Calculated properties

crystal & theory & conduction band offset Ec(second layer) − Ec(first layer) [eV] & valence band offset Ev(first layer) − Ev(second layer) [eV] & theoretical energy gap of the first layer [eV] & theoretical energy gap of the second layer [eV] \\
\hline
In0.375Ga0.625As0.125Sb0.875/AlAs0.3125Sb0.6875 on GaSb(001) & HSE06+SOC & 0.502 & 0.565 & 0.300 & 1.37 \\
InAsP (P fraction 0.5625)–InAsP (P fraction 0.75) heterointerface on a (001) InP substrate & HSE06+SOC & 0.0838 & 0.113 & 0.896 & 1.09 \\
InGaSb (In fraction 0.5)–In0.375Al0.375Ga0.25Sb heterointerface on a (001) In0.25Al0.75Sb substrate & HSE06+SOC & 0.369 & 0.180 & 0.271 & 0.820 \\
HgZnTe (Hg fraction 0.6875)–Zn0.125Cd0.125Mg0.75S0.125Te0.875 heterointerface on a (110) CdTe substrate & HSE06+SOC & 1.22 & 0.773 & 0.124 & 2.12 \\
InAs–In0.25Al0.75P0.3125Sb0.6875 heterointerface on a (001) InP substrate & HSE06+SOC & 1.07 & -0.166 & 0.319 & 1.22 \\
GaAsSb (Sb fraction 0.5)–AlAs heterointerface on a (110) In0.02Al0.98As substrate & HSE06+SOC & 0.0512 & 1.23 & 0.707 & 1.99 \\
GaAs0.4375Sb0.5625/In0.125Al0.875As on InP(001) & HSE06+SOC & 0.171 & 0.815 & 0.693 & 1.68 \\
Si–SiGe (Ge fraction 0.8125) heterointerface on a (001) Si0.75Ge0.25 substrate & HSE06+SOC & 0.455 & -0.725 & 0.961 & 0.692 \\